DFT results

| compound | space group | case | method | density of electronic states g(E) within roughly 0.4 eV on either side of the Fermi level [states/eV per atom] |
|---|---|---|---|---|
| klockmannite CuSe | P63/mmc | - | DFT (PBEsol) | 0.329 |
| Pb3C2Ge | P3m1 | at 1 GPa | r2SCAN meta-GGA | 0.196 |